Computed values

| Crystal | System | Theory | Remark | Result |
|---|---|---|---|---|
| bare Pt(111) surface | one impact of a neutral 6.8 eV Xe atom, polar angle of incidence 45°, impact parameters of 0.88 Å and 1.29 Å with respect to two first-layer Pt atoms, surface temperature 0 K, depth counted downward from the top host atom | r2SCAN molecular dynamics | one trajectory, not a mean | kinetic energy of the projectile at t = 119.5 fs 2.59 eV; kinetic energy of the projectile at t = 143 fs 2.57 eV; kinetic energy of the projectile at t = 202.8 fs 3.33 eV; kinetic energy of the projectile at t = 232.1 fs 3.36 eV; kinetic energy of the projectile at t = 261.4 fs 3.33 eV; kinetic energy of the projectile at t = 320.4 fs 3.26 eV |
| fluorinated (-111) facet of m-HfO2 carrying 18.3 F per nm² | one impact of a neutral 15 eV Ar atom, incident along the normal, aimed at a point 0.1 Å from the middle of the widest gap between the top atoms, on a line that passes 1.73 Å from F 1.0 Å above the top and 1.85 Å from F 0.3 Å above the top, slab at 0 K, at the moment of the greatest force on the projectile | r2SCAN molecular dynamics | the total energy wasn't well conserved; one trajectory, not a mean | projectile kinetic energy 1.96 eV |
| Cl-Si(100)(2×1) with one Si-Cl bond on each dimer atom | one impact of a neutral 25 eV Ar atom, incident along the normal, aimed at a point 0.1 Å from the middle of the widest gap between the top atoms, on a line that passes 1.90 Å from Si 1.2 Å below the top and 0.15 Å from Si 2.5 Å below the top, slab at 0 K, depths below the host's highest atom, negative above it | r2SCAN molecular dynamics | one trajectory, not a mean | kinetic energy of the projectile at t = 1.2 fs 25.03 eV; kinetic energy of the projectile at t = 7.1 fs 24.98 eV; kinetic energy of the projectile at t = 13 fs 24.67 eV; kinetic energy of the projectile at t = 19 fs 23.97 eV; kinetic energy of the projectile at t = 25.1 fs 23.44 eV; kinetic energy of the projectile at t = 31.2 fs 23.67 eV |
| bare W(100) | one impact of a neutral 8 eV He atom, incident along the normal, on a line that passes 0.35 Å from W 1.5 Å below the top and 1.87 Å from W 3.1 Å below the top, slab at 0 K, depths below the host's highest atom, negative above it | r2SCAN molecular dynamics | one trajectory, not a mean | kinetic energy of the projectile at t = 22.7 fs 2.43 eV; kinetic energy of the projectile at t = 28.2 fs 2.53 eV; kinetic energy of the projectile at t = 32.8 fs 5.56 eV; kinetic energy of the projectile at t = 36.6 fs 6.45 eV; kinetic energy of the projectile at t = 43.8 fs 7.03 eV; kinetic energy of the projectile at t = 47.3 fs 7.10 eV |